DFT results

Crystal	Space group	Case	Theory	Result
LaAu	Pnma	-	optB88-vdW	N(E) within ~0.2 eV of E<sub>F</sub> 0.874 states/eV per atom
γ-tellurium dioxide	P2<sub>1</sub>2<sub>1</sub>2<sub>1</sub>	under +4.5% shear between [010] and [100]	optB88-vdW	CBM effective mass 0.72 m₀
Sc<sub>2</sub>Sb<sub>2</sub>Se<sub>3</sub>Te<sub>3</sub>	Pm	-	r2SCAN+D3(BJ)	shortest Te–neighbor distance in the first coordination shell 2.705 Å; first-shell Te bond distance (max.) 3.067 Å
ordered BiSe<sub>1.75</sub>S<sub>0.25</sub>	Cm	-1.6% axial strain in the [010] direction	HSE06+D3(BJ)	computed electronic band gap 1.26 eV